| Crystal | System | Functional | Remark | Harmonic normal-mode frequency [cm⁻¹] |
|---|---|---|---|---|
| hydroxylated (101) face of α-cristobalite SiO₂ with 4.9 OH nm⁻² present as single silanols | band of the Si-O stretch of OH bonded to Ga and Si (one mode per cell) at the reacting site after the step O-H* + GaMe3 → O-GaMe2* + CH4, 1.6 nm² per periodic cell | PBEsol | such values missed their lab check in r2SCAN+rVV10; the product may have lower forms | 844 |